DFT results

HSE predicts that an Al vacancy near the interface of Si3N4 on the polar faces of Al0.25Ga0.75N (d = 1.4 Å from interface 2 into Al0.25Ga0.75N, (000-1) N-face of Al0.25Ga0.75N abutting Si3N4, NN: 4 N) (remark: one site in one model; includes a wider rearrangement of the stack; not converged with the cell's size; this method missed its lab check) has a thermodynamic charge-state transition energy (-2/-3) measured from the valence band top of amorphous Si3N4 of 1.85 eV and an EC − Et (-2/-3, a-Si3N4) of 2.59 eV.
r²SCAN gives a Ga atom (bonded to 4 O; to 5 O without the defect; 2.35 Å from the defect) at an O vacancy (charge +2; the missing O was bonded to 1 In, 1 Ga and 1 Zn; nearest metals Ga at 2.4 Å, In at 2.5 Å, Zn at 2.6 Å, Ga at 2.8 Å and Zn at 3.3 Å) in low-density a-InGaZnO4 (ρ = 5.24 g/cm³) (remark: such values missed their lab check; a learned potential made the glass) a nuclear quadrupole coupling constant C_Q of ⁷¹Ga of 13.9 MHz and a quadrupolar asymmetry parameter ηQ of 0.56.
r2SCAN-D4/SMD//B3LYP-D4 predicts that the aqueous cleavage of the Si-Si bond of Si(OH)-Si at a corner of a ten-atom cage cut from silicon and capped with H, as on a (111) face (a cluster model of silicon) by water (helped by NH3) (direct mechanism with no adduct intermediate, 3 additional explicit waters, etchant concentration 1 mol/L) (remark: this method missed its lab check) has a complexation free energy at 25 °C (reactant complex minus separated reactants) of 3.1 kJ/mol, a ΔG‡ relative to separated reactants at 25 °C (TS1: Si–O forming, Si–Si breaking, H transfer) of 50.3 kJ/mol, a Gibbs energy with respect to the infinitely separated reactants of the intermediate with the bond cleaved and a new group attached to the centre at 25 °C of 42.9 kJ/mol, a Gibbs free energy change from the isolated reactants to the second transition state (hydrogen transfer) at 25 °C of 36.8 kJ/mol and a ΔG of the product complex vs. separated reactants (25 °C) of -55.4 kJ/mol.
r²SCAN gives decohesion between adjacent (001) planes in titanium disilicide (TiSi2) (Cmcm) (C49-type cell (a < c < b), separation between atomic layers spaced 1.78 Å, both cleaved surfaces exposing Ti and Si) an unrelaxed E_sep (opening δ = 1.05 Å) of 2.686 J m⁻², an unrelaxed E_sep (opening δ = 1.4 Å) of 3.054 J m⁻², an unrelaxed E_sep (opening δ = 1.9 Å) of 3.272 J m⁻², an unrelaxed E_sep (opening δ = 2.6 Å) of 3.411 J m⁻², an unrelaxed E_sep (opening δ = 3.6 Å) of 3.513 J m⁻² and an unrelaxed cleavage energy at full separation of 3.568 J m⁻².
LAK with a full core hole on r2SCAN geometries gives the mean spectrum of 8 random O atoms in a-GaZnO (Ga:Zn = 1:5) (undefected host, quenched structure no. 6, broadening width 1 eV, energies corrected to reproduce the experimental peak in ZnO) (remark: not checked against measurements; a learned potential made the glass) a peak photoabsorption cross section in the single-peaked O K-edge spectrum of 1.04 Mb.
r2SCAN molecular dynamics predicts that one impact of a neutral 25 eV Ar atom on bare amorphous Al2O3 (incident along the normal, on a line that passes 0.83 Å from O 1.5 Å below the top and 1.21 Å from Al 1.9 Å below the top, slab at 0 K, depths below the host's highest atom, negative above it) (remark: one trajectory, not a mean; a learned potential made the glass) has a potential energy change at 248.6 fs of 8.95 eV.
HSE gives Re on Zr's site in HfZrO4 (P21) (an ordered alloy) a most positive stable charge of 3 e and a lowest charge state that is stable of -5 e.
r²SCAN gives a Li dopant on a Ga site next to a Hf dopant on a Ga site (LiGa–HfGa) in monoclinic gallia (q = -1, 6-fold coordinated Ga site, host Ga–O bond lengths 1.94–2.07 Å) (remark: such values missed their lab check) an initial-state shift in O 1s core-electron binding energy (ΔCEBE) from its perfect-crystal value, for a single atom 3.3 Å from the defect center of -1.38 eV, an initial-state ΔEB(O 1s), defective minus perfect crystal, for a single atom 3.4 Å from the defect centre (lower signed value of 2 site types there) of -1.09 eV, an initial-state O 1s core-level shift (CLS, binding-energy scale) from pristine bulk for one atom in the shell 3.4 Å from the defect center, higher in value of the shell's 2 site classes of -0.14 eV and an initial-state shift in O 1s core-electron binding energy (ΔCEBE) from its perfect-crystal value, for a single atom 3.5 Å from the defect center of -0.28 eV.
BEEF-vdW on rescaled rev-vdW-DF2 geometries gives subsurface fluorine occupying an interstitial position in Si-terminated PtSi(011) (b shortest, c longest (b < a < c), F layer of 10.1 nm⁻², 8 per cell, least tightly bound atom in the most stable site between 2.37 and 4.73 Å below the surface, with the others still on the surface) (remark: the same calculation in rev-vdW-DF2 missed its lab check on pure metals; the layer reconstructs the surface, and other reconstructions may be lower; metastable, as a structure with a displaced host atom lies lower; reference state: metastable, as a structure with a displaced host atom lies lower) an energy relative to adsorbed F of 3.78 eV.
HSE gives Sr on Hf's site next to W on Hf's site in monoclinic HfO2 (P21/c) (charge +1, spin 1/2, about C1 symmetry, nucleus: Hf with 7 O at 2.01 to 2.49 Å, 2.03 Å from the atom with the most spin) (remark: this charge is never the stable one; the isotropic part lacks core polarization) a ¹⁷⁷Hf Fermi contact hyperfine interaction of -23.3 MHz and a ¹⁷⁷Hf dipolar HFC A_dip (A∥ = A_iso + 2A_dip) of -0.90 MHz.
r2SCAN with HSE06 band edges predicts that interstitial Cl in Ga7AlAs8 (F-43m) (an ordered alloy, with the pure elements as reservoirs) (remark: a lower state may be missing; not checked against measurements) has a formation energy with the Fermi level at midgap of 1.73 eV and a ground-state defect charge for EF − EV = Eg/2 of 1 e.
r²SCAN gives RuO2 (P42/mnm) (rutile-type structure, in tension along [100], other stresses relaxed) (remark: run without spin, though a magnetic state lies lower at the highest stress) a transverse strain along [010] at 15% tensile strain of -10.9 %.